Calculated properties

Pb2NiNb2O8 (space group P21/m); PBE+U; magnetization M: 0.15 μB per atom